{"formula": "zirconium nickel silicide (Zr2Ni2Si3)", "sg": "P2_1/m", "case": "zirconium-site hafnium (9-fold site), 1 in 8", "xc": "r2SCAN+SOC", "mean density of states in a window of roughly ±0.4 eV centred on EF [states/eV per atom]": 0.426}
{"formula": "hafnium indium nitride (Hf4InN3)", "sg": "P6_3/mmc", "case": "nitrogen-site oxygen (site 2 of 2), 1 in 18", "xc": "HSE12s", "mean density of states in a window of roughly ±0.4 eV centred on EF [states/eV per atom]": 0.239}
{"formula": "Mg-Sn compound MgSn5", "sg": "P-62m", "xc": "MACE-MPA-0 (machine-learned potential)", "volume [Å^3/atom]": 27}
{"formula": "MoBr3 (molybdenum tribromide)", "sg": "Pmmn", "case": "neutral bromine vacancy defect (site 3 of 4), 32-atom cell, Br-rich", "xc": "r2SCAN+rVV10", "remark": "doubtful: it includes the strain energy of another functional's geometry", "ΔEf [eV]": 3.4}
{"formula": "FeNi14Si", "sg": "P4/mmm", "case": "neutral Ni vacancy (site 4 of 5), 32-atom cell, from the pure elements", "xc": "GAM", "remark": "doubtful: it includes the strain energy of another functional's geometry", "ΔEf [eV]": 2.2}
{"formula": "MgFeRhPt", "sg": "F-43m", "xc": "PET-OMat-S (machine-learned potential)", "remark": "without LO-TO splitting", "maximum zone-center phonon frequency (no LO-TO splitting) [cm^-1]": 315}
{"formula": "Pb6Sn6S8Te3Se", "sg": "Cm", "xc": "HISS+SOC", "remark": "doubtful: it includes the strain energy of another functional's geometry", "ΔH_mix relative to Pb3Sn3S4Se2 (P3m1) and Pb3Sn3S4Te2 (P3m1) [meV per atom]": 2.808}
{"formula": "Fe-Co-Pd-Ni compound Fe2CoPdNi2", "sg": "C2/m", "case": "(100)-oriented surface, 3.8 Å film", "xc": "MACE-MPA-0 (machine-learned potential)", "surface energy γ [J/m²]": 2.0}